Calculated properties

Q: What does DFT (PBE) give for an ordered Ga0.6Al0.4P0.8As0.2(11-20) slab in R3m, rhombohedral (slab thickness = 5.9 Å)?
A: The mean nearest-neighbour (NN) spacing is 2.371 Å, the geometric slab thickness excluding atomic radii is 4.585 Å and the minimum atomic pair distance r_min is 2.341 Å.

Q: What does DFT (PBEsol) give for an eta2-CuAl(100) slab in C2/m, monoclinic (slab thickness = 13.7 Å)?
A: The mean nearest-neighbour (NN) spacing is 2.448 Å, the geometric slab thickness excluding atomic radii is 12.20 Å and the minimum atomic pair distance r_min is 2.399 Å.

Task: estimate the DFT (PBEsol) result for a Ta2BP(11-20) slab in R-3m, rhombohedral (slab thickness = 8.3 Å).
Answer: mean nearest-neighbour (NN) spacing 2.269 Å, geometric slab thickness excluding atomic radii 7.255 Å and minimum atomic pair distance r_min 2.155 Å

Task: estimate the DFT (PBEsol) result for an In(10-10) slab in P63/mmc, hexagonal (slab thickness = 8.7 Å).
Answer: mean nearest-neighbour (NN) spacing 3.230 Å, geometric slab thickness excluding atomic radii 6.814 Å and minimum atomic pair distance r_min 3.201 Å

Q: What does DFT (PBEsol) give for a WZrSi(010) slab in Ima2, orthorhombic (slab thickness = 12.5 Å)?
A: The mean nearest-neighbour (NN) spacing is 2.566 Å, the geometric slab thickness excluding atomic radii is 11.19 Å and the minimum atomic pair distance r_min is 2.356 Å.

Task: estimate the DFT (PBEsol) result for a (110) surface slab of ZnO (approximately 9 Å thick, with Mg on the outermost Zn sites).
Answer: mean nearest-neighbour (NN) spacing 2.031 Å, z_max − z_min of the atomic positions 7.492 Å and minimum distance d_min from a substitution site to any atom in the rest of the slab 1.976 Å

Q: What does DFT (PBE) give for a SnPbS2(10-10) slab in R-3m, rhombohedral (slab thickness = 6.0 Å)?
A: The mean nearest-neighbour (NN) spacing is 2.657 Å, the geometric slab thickness excluding atomic radii is 5.419 Å and the minimum atomic pair distance r_min is 2.435 Å.

Task: estimate the DFT (PBE) result for an ordered Cd0.5Zn0.5O(11-20) slab in P3m1, trigonal (slab thickness = 6.9 Å).
Answer: mean nearest-neighbour (NN) spacing 1.987 Å, geometric slab thickness excluding atomic radii 5.471 Å and minimum atomic pair distance r_min 1.886 Å